First-principles data

[r²SCAN] GaAs (F-43m), interstitial F at the Ga core of the perfect 60° dislocation, Burgers vector 1/2⟨110⟩, line along ⟨110⟩, glide plane (111), core structure: glide set, with a 5/7 ring and a single period, one defect per 16.0 Å of line: nearest-neighbor distance of F in bulk, q = -1 = 2.30 Å, Lowdin charge of F, bulk defect in charge state -1 = -0.52 e